Q: What does DFT (LDA) give for Zr2Au2AlGa in P-4m2 (remark: doubtful: it includes the strain energy of another functional's geometry)?
A: The ΔE$_{mix}$ vs. F$\bar{4}$3m ZrAuGa and F$\bar{4}$3m ZrAuAl is -0.206 meV/atom.